At the SevenNet-0 (machine-learned potential) level, LiYRhSb [F-43m] shows an energy of formation of -0.79 eV per atom.
At the DFT-PBEsol level, HfZr2Pt4Bi4 [I-42m] (on the lattice of HfZr2Pt4Sb4) shows a computed smallest direct gap of 0.839 eV.
According to DFT (LDA), C18H8N4Te2 [#12] has a density of states within about 0.4 eV of the Fermi level of 0.164 states/eV per atom.
According to TPSSh, RbKCuP [#11] has a computed band gap of 1.79 eV.
According to DFT-PBEsol, Pb2FeTaO6 [P4/mmm] (-1.2% biaxial strain in the (110) plane) (remark: not the ground state; doubtful) has a reflectance at 589 nm of 22.57 %, a refractive index at 589 nm of 2.740, an extinction coefficient at 589 nm of 0.410, a refractive index at 193 nm of 2.054 and an extinction coefficient at 193 nm of 1.961.
According to DFT-PBEsol, BaHfSb2O8 [#164] has a volume of 17.7 Å³ per atom.
According to DFT-PBEsol, TaPt3 [I4/mmm] has an energy of formation of -0.70 eV per atom.
At the PET-OMAD-S (machine-learned potential) level, α-molybdenum diboride (+1% strain along [1-100], no Poisson relaxation) shows an energy relative to the unstrained cell of 1.512 meV/atom and a uniaxial stress, positive in tension of 5.777 GPa.
At the DFT-r2SCAN level, Ga6C3N2 [#166] shows a bulk modulus of 157 GPa.
According to Stillinger-Weber (force field), Zn7Se6Te [#160] has a volume of 23.7 Å³ per atom.
At the EV93 level, Sr3Ru2S7 [I4/mmm] shows a density of states within about 0.4 eV of the Fermi level of 0.878 states/eV per atom.
According to DFT-r2SCAN, Ca2CrNbO6 [#12] has a mean electron mass of 0.76 electron masses.